DFT results

compound, space group, method, result
hexagonal NbPtMo2S8, No. 187, r2SCAN+D3(BJ), E_f -0.79 eV/atom
Cd2HgZnTe4, R3m, Stillinger-Weber (force field), cell volume per atom 32.4 Å^3/atom